Calculated properties

Compound; System; Theory; Remark; Result
Hf₀.₅Zr₀.₅O₂ with the tetragonal P42/nmc structure; zero stress, one Hf₁₆Zr₁₆O₆₄ special quasirandom structure (SQS); r2SCAN+rVV10; -; "effective CN of Hf 6.6; average bond distance of Hf to its bonded neighbors 2.140 Å; effective CN of Zr 6.7; average bond distance of Zr to its bonded neighbors 2.154 Å; effective CN of O 3.3; average bond distance of O to its bonded neighbors 2.147 Å"
polar Pca2₁ orthorhombic HfO₂; (001) epitaxial film, in-plane biaxial strain +1%; r2SCAN+rVV10; -; "effective CN of Hf 6.8; average bond distance of Hf to its bonded neighbors 2.139 Å; effective CN of O 3.4; average bond distance of O to its bonded neighbors 2.138 Å"
oxygen-deficient m-Hf₀.₅Zr₀.₅O₂, S.G. P21/c, 3.12% of the oxygen sublattice vacant without charge compensation; in-plane lattice fixed to the polar phase's (111) plane at 0% biaxial strain, most stable orientation of this phase, one Hf₁₆Zr₁₆O₆₂ special quasirandom structure; r2SCAN+rVV10; the monoclinic phase is strongly distorted; "effective CN of Hf 6.3; average bond distance of Hf to its bonded neighbors 2.119 Å; effective CN of Zr 5.9; average bond distance of Zr to its bonded neighbors 2.129 Å; effective CN of O 3.2; average bond distance of O to its bonded neighbors 2.127 Å"